Relaxed structures from a DFT study of Ni substituting for Sc at the Σ5 (310)[001] symmetric tilt grain boundary in L12 Al3Sc

They can include metastable forms and reference structures, such as a clean host or a free molecule. Learned potentials proposed many of the starting structures, and made any amorphous part.

A periodic cell (Al132NiSc43), relaxed in r2SCAN with the first 24 atoms held:
176
Lattice="8.1732 0 0 4.0866 12.923 0 0 0 29.1493" pbc="T T T"
Al 3.065 8.679 0.652
Al 7.152 8.679 0.652
Al 3.065 2.18 0.864
Al 7.152 2.18 0.864
Al 1.022 0.281 1.239
Al 5.108 0.281 1.239
Al 5.108 6.674 1.205
Al 9.195 6.674 1.205
Al 3.065 4.714 1.862
Al 7.152 4.714 1.862
Sc 7.152 11.267 1.947
Sc 11.238 11.267 1.947
Al 3.065 8.885 27.265
Al 7.152 8.885 27.265
Al 3.065 2.257 27.366
Al 7.152 2.257 27.366
Sc 5.108 10.694 28.375
Sc 9.195 10.694 28.375
Al 7.152 12.734 28.604
Al 11.238 12.734 28.604
Sc 5.108 3.984 28.725
Sc 9.195 3.984 28.725
Al 3.065 6.12 28.768
Al 7.152 6.12 28.768
Al 5.108 9.311 2.434
Al 9.195 9.311 2.437
Al 1.022 2.919 2.507
Al 5.109 2.919 2.507
Sc 3.065 7.356 3.221
Sc 7.152 7.356 3.221
Al 3.066 0.92 3.26
Al 7.152 0.92 3.26
Al 5.108 5.428 3.857
Al 9.195 5.428 3.858
Al 5.107 11.905 3.856
Al 9.194 11.906 3.856
Sc 3.066 3.516 4.544
Sc 7.152 3.516 4.544
Al 7.152 9.947 4.496
Al 11.236 9.947 4.496
Al 1.022 1.563 5.162
Al 5.109 1.563 5.161
Al 5.108 8.012 5.156
Al 9.195 8.012 5.156
Al 3.064 6.079 5.824
Al 7.151 6.079 5.824
Sc 7.15 12.541 5.797
Sc 11.237 12.541 5.797
Al 5.107 10.593 6.446
Al 9.194 10.593 6.446
Al 5.108 4.148 6.48
Al 9.195 4.147 6.481
Al 3.064 2.2 7.12
Al 7.151 2.2 7.12
Sc 3.064 8.651 7.121
Sc 7.15 8.651 7.121
Al 1.02 0.264 7.745
Al 5.107 0.263 7.744
Al 5.107 6.715 7.758
Al 9.194 6.715 7.757
Sc 3.065 4.779 8.437
Sc 7.148 4.779 8.437
Al 7.149 11.239 8.381
Al 11.237 11.239 8.381
Al 1.019 2.84 9.081
Al 5.106 2.839 9.08
Al 5.106 9.284 9.06
Al 9.193 9.288 9.055
Sc 3.063 0.886 9.687
Sc 7.148 0.886 9.687
Al 3.064 7.349 9.764
Al 7.149 7.35 9.764
Al 5.106 11.889 10.317
Al 9.192 11.89 10.319
Al 5.105 5.452 10.386
Al 9.192 5.456 10.38
Sc 7.15 9.947 10.927
Sc 11.235 9.947 10.927
Al 3.064 3.429 11.034
Al 7.148 3.429 11.034
Al 1.02 1.507 11.666
Al 5.107 1.512 11.671
Al 5.106 8.048 11.796
Al 9.192 8.052 11.796
Al 7.15 12.466 12.334
Al 11.235 12.466 12.334
Sc 3.063 6.012 12.39
Sc 7.15 6.012 12.39
Al 5.106 4.031 12.724
Al 9.193 4.024 12.7
Al 5.105 10.648 12.812
Al 9.194 10.653 12.808
Sc 3.058 2.218 13.826
Sc 7.154 2.219 13.824
Al 1.018 0.177 14.043
Al 5.106 0.171 14.047
Al 5.109 6.78 14.249
Al 9.194 6.8 14.201
Sc 3.053 8.912 14.186
Sc 7.163 8.914 14.186
Al 9.195 4.26 15.247
Al 5.109 4.248 15.263
Al 5.104 10.736 15.46
Al 9.194 10.715 15.463
Al 7.148 12.641 15.83
Al 11.24 12.643 15.829
Al 2.998 6.215 15.862
Al 7.218 6.215 15.863
Sc 1.02 1.655 16.518
Sc 5.107 1.657 16.527
Al 5.112 8.217 16.463
Al 9.196 8.177 16.474
Al 3.062 3.607 17.015
Al 7.152 3.607 17.016
Al 7.145 9.999 17.088
Al 11.242 9.996 17.089
Ni 9.195 4.801 17.61
Sc 5.108 5.587 17.792
Al 5.108 12.006 17.827
Al 9.193 12.017 17.833
Al 3.065 1.018 18.427
Al 7.151 1.017 18.427
Al 2.98 7.445 18.394
Al 7.233 7.448 18.394
Al 1.022 2.947 19.09
Al 5.108 3.001 19.051
Sc 5.107 9.408 19.112
Sc 9.195 9.437 19.116
Al 2.963 4.924 19.615
Al 7.253 4.924 19.616
Al 7.148 11.361 19.729
Al 11.24 11.361 19.73
Al 5.107 6.83 20.35
Al 9.195 6.82 20.314
Sc 1.023 0.371 20.365
Sc 5.109 0.397 20.36
Al 3.059 2.343 20.999
Al 7.158 2.342 20.999
Al 3.053 8.771 21.031
Al 7.164 8.772 21.031
Sc 5.108 4.277 21.657
Sc 9.195 4.263 21.705
Al 5.109 10.716 21.684
Al 9.196 10.721 21.685
Al 3.053 6.203 22.287
Al 7.164 6.203 22.287
Al 7.152 12.657 22.306
Al 11.239 12.657 22.306
Al 1.022 1.679 22.941
Al 5.108 1.688 22.937
Sc 5.108 8.126 22.957
Sc 9.195 8.143 22.999
Al 3.069 3.635 23.608
Al 7.148 3.636 23.608
Al 7.148 10.078 23.631
Al 11.243 10.078 23.632
Sc 5.109 12.038 24.249
Sc 9.196 12.031 24.247
Al 5.109 5.568 24.305
Al 9.195 5.569 24.308
Al 3.067 1.029 24.874
Al 7.152 1.029 24.873
Al 3.072 7.458 24.929
Al 7.148 7.457 24.929
Sc 1.021 2.973 25.481
Sc 5.108 2.968 25.477
Al 5.108 9.482 25.58
Al 9.195 9.485 25.587
Al 7.151 11.403 26.224
Al 11.238 11.402 26.223
Al 3.069 4.863 26.336
Al 7.148 4.863 26.336
Al 1.022 0.447 26.894
Al 5.108 0.448 26.895
Sc 5.108 6.899 26.945
Sc 9.195 6.898 26.932

A slab (Al132NiSc43), relaxed in r2SCAN with the first 24 atoms held:
176
Lattice="8.1732 0 0 4.0866 12.923 0 0 0 42.1" pbc="T T F"
Al 3.065 2.261 19.645
Al 7.152 2.261 19.645
Al 3.065 8.894 19.55
Al 7.152 8.894 19.55
Sc 5.108 10.706 20.662
Sc 9.195 10.706 20.662
Al 7.152 12.741 20.888
Al 11.238 12.741 20.888
Sc 5.108 3.992 20.997
Sc 9.195 3.992 20.997
Al 3.065 6.126 21.046
Al 7.152 6.126 21.046
Al 3.065 8.679 22.084
Al 7.152 8.679 22.084
Al 3.065 2.187 22.296
Al 7.152 2.187 22.296
Al 5.108 6.667 22.637
Al 9.195 6.667 22.637
Al 1.022 0.276 22.675
Al 5.108 0.276 22.675
Al 3.065 4.716 23.289
Al 7.152 4.716 23.289
Sc 7.152 11.261 23.374
Sc 11.238 11.261 23.374
Al 4.954 6.936 6.52
Al 9.35 6.941 6.521
Sc 7.152 9.034 6.635
Ni 3.067 8.639 7.373
Al 5.033 4.41 7.461
Al 9.27 4.41 7.462
Al 4.858 10.648 7.468
Al 9.451 10.647 7.467
Al 7.156 12.3 7.892
Al 7.154 6.402 8.123
Al 11.239 12.58 8.127
Al 3.066 6.334 8.295
Sc 1.077 1.678 8.567
Sc 5.057 1.679 8.57
Al 5.097 8.245 8.852
Al 9.203 8.246 8.852
Al 7.15 3.673 9.181
Al 3.063 3.671 9.32
Al 7.154 10.031 9.388
Al 11.239 10.04 9.468
Al 5.115 11.977 9.97
Al 9.189 11.978 9.966
Sc 5.133 5.623 10.157
Sc 9.172 5.624 10.158
Al 3.066 1.026 10.583
Al 7.152 1.028 10.557
Al 3.066 7.512 10.814
Al 7.154 7.527 10.782
Al 1.012 2.97 11.268
Al 5.124 2.971 11.267
Sc 5.11 9.432 11.48
Sc 9.195 9.434 11.481
Al 3.066 4.884 12.014
Al 7.153 4.891 12.018
Al 7.152 11.377 11.983
Al 11.24 11.393 11.975
Sc 1.024 0.384 12.576
Sc 5.108 0.384 12.575
Al 5.114 6.845 12.728
Al 9.192 6.845 12.728
Al 3.065 2.322 13.235
Al 7.154 2.319 13.25
Al 3.064 8.799 13.378
Al 7.152 8.792 13.375
Sc 5.112 4.249 13.96
Sc 9.193 4.25 13.961
Al 5.11 10.748 13.976
Al 9.195 10.748 13.976
Al 3.067 6.196 14.63
Al 7.153 6.197 14.631
Al 7.152 12.674 14.563
Al 11.24 12.677 14.562
Al 1.027 1.679 15.2
Al 5.106 1.678 15.2
Sc 5.109 8.149 15.301
Sc 9.197 8.149 15.301
Al 3.066 3.627 15.894
Al 7.153 3.625 15.895
Al 7.153 10.095 15.931
Al 11.24 10.094 15.935
Sc 5.109 12.044 16.53
Sc 9.196 12.044 16.53
Al 5.111 5.564 16.608
Al 9.194 5.564 16.609
Al 3.065 1.032 17.147
Al 7.152 1.033 17.145
Al 3.065 7.457 17.232
Al 7.152 7.459 17.231
Sc 1.023 2.963 17.761
Sc 5.108 2.963 17.761
Al 5.109 9.497 17.88
Al 9.195 9.497 17.88
Al 7.153 11.415 18.507
Al 11.24 11.415 18.508
Al 3.066 4.863 18.62
Al 7.152 4.864 18.62
Al 1.022 0.453 19.176
Al 5.109 0.453 19.176
Sc 5.109 6.91 19.228
Sc 9.195 6.909 19.228
Al 1.021 2.923 23.93
Al 5.107 2.923 23.929
Al 5.109 9.308 23.864
Al 9.195 9.308 23.864
Sc 3.065 7.354 24.644
Sc 7.151 7.353 24.644
Al 3.064 0.915 24.686
Al 7.151 0.916 24.686
Al 5.108 5.429 25.287
Al 9.194 5.429 25.287
Al 5.109 11.904 25.281
Al 9.196 11.904 25.281
Al 7.152 9.945 25.919
Al 11.238 9.945 25.919
Sc 3.063 3.516 25.958
Sc 7.15 3.516 25.959
Al 1.021 1.565 26.587
Al 5.107 1.565 26.587
Al 5.108 8.012 26.576
Al 9.195 8.012 26.576
Al 3.063 6.079 27.248
Al 7.15 6.079 27.248
Sc 7.152 12.541 27.221
Sc 11.238 12.541 27.221
Al 5.107 4.146 27.904
Al 9.194 4.146 27.904
Al 5.108 10.597 27.869
Al 9.194 10.597 27.869
Al 3.064 2.208 28.544
Al 7.15 2.208 28.545
Sc 3.065 8.655 28.533
Sc 7.151 8.655 28.533
Al 1.022 0.277 29.169
Al 5.109 0.277 29.17
Al 5.108 6.727 29.181
Al 9.194 6.727 29.181
Al 7.152 11.25 29.813
Al 11.239 11.25 29.813
Sc 3.064 4.791 29.867
Sc 7.151 4.791 29.867
Al 1.022 2.85 30.499
Al 5.109 2.85 30.499
Al 5.108 9.301 30.47
Al 9.194 9.301 30.47
Sc 3.065 0.907 31.115
Sc 7.152 0.907 31.115
Al 3.064 7.376 31.182
Al 7.151 7.376 31.182
Al 5.109 11.907 31.744
Al 9.195 11.907 31.744
Al 5.108 5.422 31.834
Al 9.195 5.422 31.834
Sc 7.152 9.973 32.37
Sc 11.239 9.973 32.37
Al 3.064 3.471 32.479
Al 7.151 3.471 32.478
Al 1.022 1.52 33.117
Al 5.108 1.52 33.117
Al 5.107 8.034 33.09
Al 9.194 8.034 33.09
Sc 3.064 6.076 33.779
Sc 7.151 6.076 33.779
Al 7.152 12.476 33.857
Al 11.238 12.476 33.857
Al 5.108 4.102 34.297
Al 9.194 4.102 34.297
Al 5.11 10.725 34.255
Al 9.197 10.725 34.255
Sc 3.064 2.188 35.085
Sc 7.151 2.188 35.085
Al 1.02 0.212 35.593
Al 5.106 0.213 35.594

A slab (Al132NiSc43), relaxed in r2SCAN with the first 24 atoms held:
176
Lattice="8.1732 0 0 4.0866 12.923 0 0 0 42.1" pbc="T T F"
Al 3.065 2.261 19.645
Al 7.152 2.261 19.645
Al 3.065 8.894 19.55
Al 7.152 8.894 19.55
Sc 5.108 10.706 20.662
Sc 9.195 10.706 20.662
Al 7.152 12.741 20.888
Al 11.238 12.741 20.888
Sc 5.108 3.992 20.997
Sc 9.195 3.992 20.997
Al 3.065 6.126 21.046
Al 7.152 6.126 21.046
Al 3.065 8.679 22.084
Al 7.152 8.679 22.084
Al 3.065 2.187 22.296
Al 7.152 2.187 22.296
Al 5.108 6.667 22.637
Al 9.195 6.667 22.637
Al 1.022 0.276 22.675
Al 5.108 0.276 22.675
Al 3.065 4.716 23.289
Al 7.152 4.716 23.289
Sc 7.152 11.261 23.374
Sc 11.238 11.261 23.374
Al 5.108 6.75 6.495
Al 9.195 6.75 6.495
Sc 3.064 8.952 6.646
Sc 7.151 8.952 6.646
Al 5.105 4.301 7.476
Al 9.191 4.3 7.476
Al 5.11 10.806 7.561
Al 9.197 10.806 7.562
Al 7.153 12.477 8.047
Al 11.239 12.477 8.047
Al 3.066 6.316 8.169
Al 7.153 6.316 8.169
Sc 1.024 1.638 8.607
Sc 5.111 1.638 8.607
Al 5.105 8.256 8.775
Al 9.192 8.256 8.775
Al 3.063 3.639 9.277
Al 7.15 3.639 9.277
Al 7.153 10.036 9.412
Al 11.239 10.036 9.412
Al 5.109 11.981 10.047
Al 9.196 11.981 10.047
Sc 5.109 5.611 10.134
Sc 9.195 5.611 10.134
Al 3.066 1.012 10.6
Al 7.152 1.012 10.6
Al 3.066 7.519 10.752
Al 7.153 7.519 10.752
Al 1.024 2.968 11.285
Al 5.111 2.968 11.285
Sc 5.109 9.42 11.467
Sc 9.196 9.42 11.467
Al 3.066 4.885 12.008
Al 7.153 4.885 12.008
Al 7.153 11.374 11.992
Al 11.239 11.374 11.992
Sc 1.023 0.382 12.596
Sc 5.109 0.382 12.596
Al 5.11 6.838 12.707
Al 9.196 6.838 12.707
Al 3.066 2.324 13.254
Al 7.153 2.324 13.254
Al 3.065 8.787 13.364
Al 7.151 8.787 13.364
Sc 5.109 4.253 13.965
Sc 9.196 4.253 13.965
Al 5.11 10.738 13.974
Al 9.197 10.738 13.974
Al 3.066 6.196 14.622
Al 7.153 6.196 14.622
Al 7.153 12.67 14.571
Al 11.239 12.67 14.571
Al 1.022 1.68 15.209
Al 5.109 1.68 15.209
Sc 5.109 8.145 15.291
Sc 9.196 8.145 15.291
Al 3.066 3.627 15.897
Al 7.152 3.627 15.897
Al 7.152 10.089 15.929
Al 11.239 10.089 15.929
Sc 5.109 12.041 16.53
Sc 9.196 12.041 16.53
Al 5.109 5.564 16.607
Al 9.195 5.564 16.607
Al 3.065 1.031 17.149
Al 7.152 1.031 17.149
Al 3.065 7.459 17.228
Al 7.152 7.459 17.228
Sc 1.022 2.965 17.763
Sc 5.109 2.965 17.764
Al 5.109 9.494 17.878
Al 9.196 9.494 17.878
Al 7.152 11.413 18.507
Al 11.239 11.413 18.507
Al 3.066 4.864 18.62
Al 7.152 4.864 18.62
Al 1.022 0.453 19.177
Al 5.108 0.453 19.177
Sc 5.109 6.909 19.226
Sc 9.195 6.909 19.226
Al 1.021 2.924 23.929
Al 5.107 2.924 23.928
Al 5.109 9.307 23.866
Al 9.196 9.307 23.866
Sc 3.065 7.355 24.646
Sc 7.152 7.355 24.646
Al 3.064 0.914 24.685
Al 7.151 0.913 24.685
Al 5.109 5.434 25.289
Al 9.194 5.433 25.289
Al 5.108 11.898 25.281
Al 9.196 11.898 25.282
Al 7.152 9.94 25.925
Al 11.239 9.943 25.925
Sc 3.064 3.52 25.954
Sc 7.15 3.519 25.953
Al 1.021 1.561 26.576
Al 5.108 1.562 26.576
Al 5.109 8.013 26.587
Al 9.194 8.013 26.587
Al 3.065 6.087 27.249
Sc 7.152 12.531 27.219
Sc 11.239 12.532 27.222
Al 7.151 6.084 27.255
Al 5.111 4.157 27.894
Al 9.191 4.156 27.895
Al 5.108 10.588 27.878
Al 9.195 10.588 27.878
Al 3.064 2.208 28.523
Al 7.151 2.212 28.525
Sc 3.065 8.651 28.551
Sc 7.152 8.652 28.555
Al 1.025 0.267 29.151
Al 5.107 0.267 29.15
Al 5.109 6.733 29.211
Al 9.194 6.732 29.211
Sc 3.065 4.803 29.838
Al 7.153 11.24 29.819
Al 11.239 11.232 29.834
Sc 7.152 4.799 29.876
Al 1.017 2.86 30.469
Al 5.116 2.86 30.467
Al 5.102 9.289 30.52
Al 9.2 9.289 30.519
Sc 3.066 0.913 31.076
Sc 7.153 0.901 31.064
Al 3.065 7.387 31.217
Al 7.152 7.362 31.229
Al 5.1 11.908 31.73
Al 9.206 11.907 31.729
Al 5.099 5.401 31.866
Al 9.205 5.402 31.866
Al 3.065 3.516 32.388
Sc 7.152 9.977 32.404
Al 7.152 3.45 32.469
Sc 11.238 10.006 32.48
Al 0.977 1.544 33.017
Al 5.158 1.543 33.018
Al 5.134 8.008 33.141
Al 9.169 8.007 33.137
Sc 7.15 5.929 33.843
Sc 3.065 6.109 33.805
Al 7.151 12.507 33.76
Al 11.24 12.591 33.909
Ni 3.067 1.931 34.178
Al 5.125 10.889 34.299
Al 9.18 10.891 34.299
Al 4.891 3.922 34.413
Al 9.412 3.924 34.411
Sc 7.153 2.29 35.13
Al 1.27 0.614 35.539
Al 4.859 0.616 35.539

A slab (Al132NiSc43), relaxed in r2SCAN with the first 24 atoms held:
176
Lattice="8.1732 0 0 4.0866 12.923 0 0 0 42.1" pbc="T T F"
Al 3.065 2.261 19.645
Al 7.152 2.261 19.645
Al 3.065 8.894 19.55
Al 7.152 8.894 19.55
Sc 5.108 10.706 20.662
Sc 9.195 10.706 20.662
Al 7.152 12.741 20.888
Al 11.238 12.741 20.888
Sc 5.108 3.992 20.997
Sc 9.195 3.992 20.997
Al 3.065 6.126 21.046
Al 7.152 6.126 21.046
Al 3.065 8.679 22.084
Al 7.152 8.679 22.084
Al 3.065 2.187 22.296
Al 7.152 2.187 22.296
Al 5.108 6.667 22.637
Al 9.195 6.667 22.637
Al 1.022 0.276 22.675
Al 5.108 0.276 22.675
Al 3.065 4.716 23.289
Al 7.152 4.716 23.289
Sc 7.152 11.261 23.374
Sc 11.238 11.261 23.374
Al 5.108 6.747 6.495
Al 9.195 6.75 6.494
Sc 3.066 8.95 6.646
Sc 7.149 8.95 6.646
Al 5.105 4.298 7.477
Al 9.191 4.3 7.476
Al 5.11 10.806 7.562
Al 9.197 10.805 7.56
Al 7.152 12.477 8.048
Al 11.239 12.476 8.048
Al 3.066 6.315 8.169
Al 7.153 6.315 8.169
Sc 1.024 1.637 8.607
Sc 5.111 1.637 8.608
Al 5.105 8.255 8.775
Al 9.192 8.256 8.774
Al 3.063 3.639 9.277
Al 7.15 3.639 9.277
Al 7.153 10.035 9.412
Al 11.239 10.035 9.412
Al 5.109 11.98 10.047
Al 9.195 11.98 10.046
Sc 5.108 5.611 10.134
Sc 9.195 5.61 10.134
Al 3.065 1.011 10.6
Al 7.153 1.011 10.6
Al 3.066 7.518 10.752
Al 7.153 7.518 10.752
Al 1.024 2.968 11.286
Al 5.111 2.968 11.285
Sc 5.109 9.419 11.467
Sc 9.196 9.419 11.467
Al 3.066 4.884 12.008
Al 7.153 4.884 12.008
Al 7.152 11.373 11.992
Al 11.24 11.373 11.992
Sc 1.023 0.382 12.597
Sc 5.109 0.381 12.595
Al 5.11 6.837 12.707
Al 9.196 6.837 12.707
Al 3.066 2.324 13.254
Al 7.153 2.324 13.254
Al 3.064 8.786 13.364
Al 7.151 8.786 13.364
Sc 5.109 4.252 13.965
Sc 9.196 4.252 13.965
Al 5.11 10.738 13.974
Al 9.197 10.738 13.974
Al 3.066 6.196 14.622
Al 7.153 6.196 14.622
Al 7.153 12.669 14.571
Al 11.239 12.669 14.571
Al 1.022 1.679 15.209
Al 5.109 1.679 15.209
Sc 5.109 8.145 15.291
Sc 9.196 8.144 15.291
Al 3.066 3.627 15.897
Al 7.152 3.627 15.897
Al 7.153 10.089 15.929
Al 11.239 10.089 15.929
Sc 5.109 12.04 16.53
Sc 9.196 12.04 16.53
Al 5.109 5.564 16.607
Al 9.196 5.564 16.607
Al 3.065 1.031 17.149
Al 7.152 1.031 17.149
Al 3.065 7.459 17.228
Al 7.152 7.459 17.228
Sc 1.022 2.964 17.763
Sc 5.109 2.965 17.763
Al 5.109 9.494 17.878
Al 9.196 9.494 17.877
Al 7.153 11.413 18.507
Al 11.239 11.412 18.507
Al 3.066 4.864 18.621
Al 7.152 4.864 18.62
Al 1.022 0.453 19.177
Al 5.109 0.453 19.177
Sc 5.108 6.908 19.226
Sc 9.196 6.908 19.226
Al 1.021 2.921 23.928
Al 5.107 2.92 23.928
Al 5.109 9.31 23.866
Al 9.195 9.31 23.866
Sc 3.065 7.357 24.643
Sc 7.151 7.356 24.641
Al 3.064 0.911 24.689
Al 7.15 0.912 24.688
Al 5.107 5.429 25.281
Al 9.194 5.429 25.282
Al 5.111 11.9 25.287
Al 9.194 11.901 25.286
Al 7.151 9.948 25.925
Al 11.238 9.949 25.919
Sc 3.063 3.511 25.953
Sc 7.15 3.513 25.955
Al 1.021 1.558 26.59
Al 5.107 1.558 26.588
Al 5.111 8.017 26.575
Al 9.192 8.018 26.576
Al 3.064 6.081 27.235
Al 7.15 6.083 27.242
Sc 7.152 12.535 27.235
Sc 11.238 12.533 27.23
Al 5.106 4.142 27.888
Al 9.194 4.141 27.888
Al 5.11 10.598 27.887
Al 9.192 10.597 27.886
Al 3.063 2.2 28.541
Al 7.151 2.2 28.545
Sc 3.064 8.665 28.519
Sc 7.151 8.657 28.554
Al 1.023 0.272 29.186
Al 5.107 0.271 29.187
Al 5.109 6.732 29.176
Al 9.191 6.732 29.176
Sc 3.064 4.782 29.824
Sc 7.151 4.787 29.833
Al 11.238 11.258 29.822
Al 7.151 11.236 29.862
Al 1.019 2.854 30.496
Al 5.112 2.854 30.496
Al 5.104 9.287 30.505
Al 9.196 9.286 30.505
Sc 3.065 0.914 31.131
Sc 7.152 0.931 31.137
Al 3.063 7.397 31.117
Al 7.149 7.351 31.191
Al 5.119 5.428 31.793
Al 9.183 5.428 31.792
Al 5.123 11.908 31.781
Al 9.18 11.908 31.782
Sc 11.238 10.017 32.358
Al 3.064 3.497 32.468
Al 7.152 3.539 32.467
Sc 7.15 9.887 32.486
Ni 3.064 5.894 32.975
Al 1.033 1.605 33.126
Al 5.098 1.606 33.127
Al 4.902 7.884 33.159
Al 9.395 7.884 33.164
Sc 7.149 6.109 33.808
Al 11.239 12.541 33.844
Al 7.153 12.464 33.921
Al 4.934 4.336 34.313
Al 9.368 4.338 34.312
Al 5.054 10.75 34.288
Al 9.251 10.749 34.287
Sc 3.064 2.209 35.11
Sc 7.154 2.362 35.073
Al 0.976 0.295 35.587
Al 5.155 0.296 35.587

A slab (Al132NiSc43), relaxed in r2SCAN with the first 24 atoms held:
176
Lattice="8.1732 0 0 4.0866 12.923 0 0 0 42.1" pbc="T T F"
Al 3.065 2.261 19.645
Al 7.152 2.261 19.645
Al 3.065 8.894 19.55
Al 7.152 8.894 19.55
Sc 5.108 10.706 20.662
Sc 9.195 10.706 20.662
Al 7.152 12.741 20.888
Al 11.238 12.741 20.888
Sc 5.108 3.992 20.997
Sc 9.195 3.992 20.997
Al 3.065 6.126 21.046
Al 7.152 6.126 21.046
Al 3.065 8.679 22.084
Al 7.152 8.679 22.084
Al 3.065 2.187 22.296
Al 7.152 2.187 22.296
Al 5.108 6.667 22.637
Al 9.195 6.667 22.637
Al 1.022 0.276 22.675
Al 5.108 0.276 22.675
Al 3.065 4.716 23.289
Al 7.152 4.716 23.289
Sc 7.152 11.261 23.374
Sc 11.238 11.261 23.374
Al 5.108 6.75 6.494
Al 9.195 6.75 6.495
Sc 3.064 8.953 6.646
Sc 7.151 8.953 6.646
Al 5.105 4.301 7.476
Al 9.191 4.301 7.476
Al 5.11 10.808 7.559
Al 9.197 10.807 7.561
Al 7.153 12.478 8.048
Al 11.239 12.478 8.048
Al 3.066 6.317 8.169
Al 7.153 6.317 8.169
Sc 1.024 1.639 8.607
Sc 5.111 1.639 8.607
Al 5.105 8.258 8.774
Al 9.192 8.257 8.774
Al 3.063 3.64 9.277
Al 7.15 3.64 9.277
Al 7.153 10.037 9.412
Al 11.239 10.037 9.412
Al 5.109 11.981 10.046
Al 9.196 11.981 10.046
Sc 5.109 5.612 10.134
Sc 9.195 5.612 10.134
Al 3.066 1.013 10.6
Al 7.152 1.013 10.6
Al 3.066 7.52 10.752
Al 7.153 7.52 10.752
Al 1.024 2.969 11.285
Al 5.111 2.969 11.285
Sc 5.109 9.421 11.467
Sc 9.196 9.421 11.467
Al 3.066 4.886 12.008
Al 7.153 4.886 12.008
Al 7.153 11.375 11.992
Al 11.239 11.375 11.992
Sc 1.023 0.383 12.595
Sc 5.11 0.383 12.596
Al 5.11 6.839 12.707
Al 9.196 6.839 12.707
Al 3.066 2.325 13.254
Al 7.153 2.325 13.254
Al 3.065 8.787 13.364
Al 7.151 8.788 13.364
Sc 5.109 4.253 13.965
Sc 9.196 4.253 13.965
Al 5.11 10.739 13.974
Al 9.197 10.739 13.974
Al 3.066 6.197 14.622
Al 7.153 6.197 14.622
Al 7.153 12.671 14.57
Al 11.24 12.671 14.571
Al 1.022 1.681 15.208
Al 5.109 1.681 15.209
Sc 5.109 8.146 15.291
Sc 9.196 8.146 15.291
Al 3.066 3.628 15.897
Al 7.152 3.628 15.897
Al 7.153 10.089 15.929
Al 11.239 10.09 15.928
Sc 5.109 12.041 16.53
Sc 9.196 12.041 16.53
Al 5.109 5.565 16.608
Al 9.195 5.565 16.607
Al 3.065 1.032 17.149
Al 7.152 1.031 17.149
Al 3.065 7.46 17.228
Al 7.152 7.46 17.228
Sc 1.022 2.965 17.763
Sc 5.109 2.965 17.763
Al 5.109 9.495 17.878
Al 9.196 9.494 17.877
Al 7.153 11.413 18.507
Al 11.24 11.413 18.507
Al 3.066 4.864 18.621
Al 7.153 4.865 18.621
Al 1.022 0.453 19.177
Al 5.109 0.453 19.177
Sc 5.108 6.909 19.227
Sc 9.195 6.909 19.226
Al 1.022 2.924 23.927
Al 5.107 2.924 23.928
Al 5.11 9.309 23.866
Al 9.195 9.309 23.867
Sc 3.065 7.357 24.649
Sc 7.151 7.354 24.646
Al 3.064 0.911 24.69
Al 7.151 0.915 24.684
Al 5.107 5.433 25.288
Al 9.195 5.433 25.289
Al 5.112 11.898 25.285
Al 9.193 11.899 25.285
Sc 7.15 3.516 25.95
Al 7.151 9.942 25.924
Al 11.239 9.946 25.923
Sc 3.063 3.521 25.954
Al 1.025 1.561 26.582
Al 5.103 1.561 26.581
Al 5.11 8.015 26.584
Al 9.193 8.014 26.584
Sc 7.152 12.526 27.241
Sc 11.239 12.542 27.209
Al 3.063 6.083 27.255
Al 7.151 6.083 27.252
Al 5.105 4.157 27.9
Al 9.196 4.158 27.899
Al 5.1 10.59 27.885
Al 9.203 10.59 27.885
Al 3.064 2.208 28.536
Al 7.151 2.22 28.513
Sc 3.066 8.654 28.528
Sc 7.152 8.652 28.538
Al 1.027 0.259 29.163
Al 5.104 0.259 29.163
Al 5.102 6.741 29.201
Al 9.2 6.741 29.2
Al 7.152 11.223 29.842
Sc 3.065 4.794 29.866
Sc 7.151 4.808 29.87
Al 11.239 11.22 29.865
Al 1.033 2.858 30.483
Al 5.099 2.858 30.483
Al 5.056 9.315 30.54
Al 9.248 9.315 30.54
Sc 7.153 0.949 31.017
Sc 3.065 0.908 31.102
Al 3.066 7.443 31.229
Al 7.151 7.385 31.204
Al 5.096 11.868 31.729
Al 9.211 11.867 31.728
Al 5.102 5.428 31.847
Al 9.201 5.427 31.847
Sc 7.152 9.937 32.446
Al 3.065 3.467 32.473
Al 7.153 3.474 32.461
Al 5.046 8.043 33.048
Al 9.258 8.043 33.048
Al 1.031 1.511 33.066
Al 5.101 1.51 33.066
Al 11.239 12.595 33.429
Sc 3.065 6.031 33.815
Sc 7.151 6.046 33.785
Al 7.152 12.397 33.836
Al 4.843 10.567 34.235
Al 9.463 10.568 34.234
Al 5.106 4.051 34.304
Al 9.2 4.051 34.306
Sc 3.066 2.064 35.035
Sc 7.152 2.132 35.046
Ni 11.239 11.664 35.424
Al 0.956 0.084 35.552
Al 5.175 0.085 35.553
